- bismuth iodide (Bi$_9$I$_2$) [P2$_1$/m], crystal structure from r2SCAN, cell edges b, a, c in order of increasing length: r2SCAN (remark: without dispersion, so weakly bound layers or chains may lie too far apart) ρ·λ (constant-MFP model, with ρ taken as 3/Tr σ) 61.9 ×10⁻¹⁶ Ω m²
- baddeleyite-type hafnia, Si–Zr complex (Si$_{\mathrm{Hf}}$–Zr$_{\mathrm{Hf}}$), charge 0, C1 symmetry, local vibrational mode: the highest of 2, mainly a stretch of O-Si: RPBE at r2SCAN's lattice (remark: its lab check passed, but had no case like this; the structure may be metastable in r2SCAN) harmonic frequency 915 1/cm
- alpha-aluminum oxide, interstitial Ru atom (Ru$_{\mathrm{i}}$), net magnetization 0 μB (q = +2), 1 μB (q = +1): HSE06 (remark: such values missed their lab check) lattice relaxation energy in charge state +2, starting from the relaxed structure of charge state +1 1.73 eV, Huang–Rhys factor S for relaxation in charge state +2 from the geometry of charge state +1 23, effective harmonic phonon energy of the q = +2 potential energy curve in the +2/+1 configuration coordinate diagram 69 meV, lattice relaxation energy in charge state +1, starting from the relaxed structure of charge state +2 1.75 eV, Huang–Rhys factor S for relaxation in charge state +1 from the geometry of charge state +2 25, effective harmonic phonon energy of the q = +1 potential energy curve in the +2/+1 configuration coordinate diagram 65 meV
- beta-silicon nitride, Ge–vacancy complex (Ge$_{\mathrm{Si}}$–V$_{\mathrm{Si}}$), energetically preferred configuration in each charge state: HSE06 (remark: not checked against measurements) minimum principal component of the elastic dipole tensor, charge state -2, Fermi level at the valence band maximum (positive for expansion) -5.5 eV, elastic dipole tensor, middle principal component, q = -2, E$_F$ at VBM, positive if the defect expands the lattice 6.9 eV, largest elastic dipole eigenvalue at charge -2, Fermi energy at the valence-band maximum (positive if the lattice expands) 11.0 eV
- InGaZnO$_4$ quenched into the amorphous state at 3 K ps⁻¹, In atom (bonded to 5 O; 3.51 Å from the defect) at interstitial H (charge -1; as a hydroxyl; nearest metals In at 2.5 Å, In at 2.5 Å, In at 2.7 Å, Zn at 2.8 Å and Zn at 2.8 Å): r2SCAN (remark: such values missed their lab check, which had only other elements; a learned potential made the glass; it may ionize in a larger cell; metals trap two of the electrons, and in HSE06 such forms are almost never as stable as charge +1; includes a lasting rearrangement of the glass; the sign means little, as η is near 1) C_Q(¹¹⁵In) 303 MHz, asymmetry parameter of the nuclear quadrupole interaction 0.97
- Zr2Si [I4/mcm], Cl on Si's site: r2SCAN Ω$_{rel}$ (supercell size: 192 sites) -0.5 Å3, separation between the defect atom and its nearest Zr neighbour 2.83 angstrom
- single Sn-for-Ta substitution 3.3 Å under the terminating Si plane of TaSi$_2$(10-12): r2SCAN+rVV10 on rescaled rev-vdW-DF2 geometries (remark: the same calculation in rev-vdW-DF2 missed its lab check on pure metals; metastable, as a structure with a displaced host atom lies lower) formation energy of substitutional Sn on the Ta site (relative to bulk solid α-Sn and Ta) 4.64 eV
- Bi-doped polar orthorhombic ZrO$_2$ (Pca2₁) with Bi on 12.5% of cation sites and charge-compensating vacancies on 3.12% of O sites, σ = 0, single SQS configuration, Zr$_{28}$Bi$_4$O$_{62}$: PBEsol orientationally averaged static dielectric constant, clamped cell 29.8, ε$_{11}$^S (static, a = long axis) 25.0, ε$_{22}$^S (static) 30.8, ε$_c$ at fixed strain (static, polar axis) 33.7
- a-Ga-Zn-O (cation ratio Ga:Zn = 1:2), Zn atom (bonded to 4 O; 3.77 Å from the defect) at interstitial H (charge +1; as a hydroxyl; nearest metals Zn at 2.5 Å, Zn at 2.7 Å, Zn at 2.8 Å, Ga at 2.8 Å and Ga at 3.1 Å): r2SCAN (remark: such values missed their lab check; a learned potential made the glass; includes a lasting rearrangement of the glass) ⁶⁷Zn C_Q 18.5 MHz, asymmetry parameter of the nuclear quadrupole interaction 0.59
- elementary step CH$_2$CHCHO* + O* → CHCHCHO* + OH* on Cu(111): RPBE//rev-vdW-DF2 activation energy relative to the separately adsorbed reactants 0.94 eV
- PhEt adsorbed on Mo(111), PhEt: ethylbenzene: r2SCAN+rVV10//rev-vdW-DF2 (remark: the same calculation in rev-vdW-DF2 missed its lab check) chemisorption or physisorption energy (negative if bound) -2.41 eV, E$_f$ (vs. CH$_4$(g), H$_2$(g)) 6.17 eV
- gas-phase DI channel e⁻ + InF$_2$Cl → 2e⁻ + InF$_2$⁺ + Cl: ωB97M-V//ωB97X-D3(BJ) (remark: not checked against measurements) thermochemical onset at 0 K 12.61 eV